Computed values

At the GGA-PBEsol level, Ti2TaNbBi2 in P4mm, No. 99 (1/1 superlattice) shows a computed bandgap of 0.00 eV.

At the LDA level, CdHgC2N4 in R-3m, No. 166 (2/2 superlattice) shows an electron effective mass m* of 0.75 mₑ.

At the r²SCAN level, VCoSi in P6_3/mmc, No. 194 shows an average DOS within approximately ±0.4 eV of the Fermi level of 0.963 states/eV per atom.

According to r²SCAN, Ti2W2Co2CuAg in Pm, No. 6 (1/1 superlattice) has an E_form of 0.19 eV atom⁻¹.

As measured, CMo2 (phase not stated) has a formation enthalpy of -10.9 kcal/mol (298 K). According to rev-vdW-DF2, CMo2 in P-3m1 (remark: doubtful: it includes the strain energy of another functional's geometry) has an E_form of -0.12 eV atom⁻¹.

According to rMS-RPBEl, CaIrPtSiGe in Pmm2 (1 + 1 superlattice) (remark: doubtful: it includes the strain energy of another functional's geometry) has an E_form of -0.83 eV atom⁻¹.

At the HSE level, Sn4SPoTe2 in Fmm2 (remark: doubtful: it includes the strain energy of another functional's geometry) shows an E_form of -0.24 eV atom⁻¹.

At the PET-OMat-S (machine-learned potential) level, Fe4RbKSe4 in P4/nmm (2 + 2 superlattice) shows a volume per atom of 21.6 Å³ per atom.

According to BEEF-vdW, Nb2Co2SiGe in P2_1/m, No. 11 (2/2 superlattice) (remark: doubtful: it includes the strain energy of another functional's geometry) has an E_form of -0.58 eV atom⁻¹.

At the LDA level, LaNiSnGe in Cmcm, No. 63 shows an average DOS within approximately ±0.4 eV of the Fermi level of 0.449 states/eV per atom.

According to GGA-PBEsol, Ca2Pb4Te3Se3 in Pmmm, No. 47 (1/1 superlattice) has an E_form of -0.86 eV atom⁻¹.

At the HSE12 level, Hf3Zr3FeSe2 in P-62m, No. 189 (1/1 superlattice) shows a computed bandgap of 0.00 eV.

At the GGA-PBEsol level, InCrFCl2 in P4/mmm, No. 123 shows a C13 of 32.66 GPa, a C33 of 138.8 GPa, a C44 of 20.26 GPa, a largest atomic spin magnetic moment of 3.429 Bohr magnetons, a Poisson's ratio (Voigt–Reuss–Hill average) of 0.313 and a polycrystalline longitudinal elastic wave velocity vl of 4.431 km s⁻¹.

At the SOGGA level, Ba2Ir3Pt in R-3m shows a volume per atom of 19.5 Å³ per atom.

At the EAM (force field) level, Pt2Cu3Ag3 in R-3m, No. 166 (1/1 superlattice) shows an incompressibility of 140 GPa.

At the LDA level, MgAsP in I2_12_12_1, No. 24 (1/1 superlattice) shows a volume per atom of 21.9 Å³ per atom.

At the r²SCAN level, Zr2Ti2Mn3Rh in P4/mmm, No. 123 (4/4 superlattice) (remark: doubtful) shows a magnetic moment of 0.62 Bohr magnetons per atom.

At the GGA-PBEsol level, Pt4NiCu3 in P4/mmm shows a C44 of 111.3 GPa, a largest normal-mode wavenumber at the simulation cell's Brillouin-zone center of 246.2 cm⁻¹, a Poisson's ratio (Voigt–Reuss–Hill average) of 0.347, a polycrystalline longitudinal elastic wave velocity vl of 4.564 km s⁻¹, a transverse wave speed cT in a polycrystalline solid of 2.207 km s⁻¹ and a Debye temperature (elastic) of 312.7 K.

According to SCAN+rVV10, MgCu2SnSe2S2 in P222, No. 16 (2/2 superlattice) has a computed bandgap of 0.00 eV.

At the GGA-PBEsol level, Ru2P2SeS in Pc, No. 7 (2/2 superlattice) shows a volume per atom of 15.4 Å³ per atom.

According to optB88-vdW, NbPtGe in Pnma, No. 62 has an average DOS within approximately ±0.4 eV of the Fermi level of 0.607 states/eV per atom.

At the HSE level, BeHgSiGeAs4 in P2, No. 3 (2/2 superlattice) shows a computed bandgap of 1.12 eV.

According to MACE-MPA-0 (machine-learned potential), Fe2Co2Al3Si in P4mm, No. 99 (2/2 superlattice) has a volume per atom of 11.2 Å³ per atom.

At the GGA-PBEsol level, BaSrAg4Pd2 in C2/m, No. 12 (2/2 superlattice) shows a volume per atom of 22.3 Å³ per atom.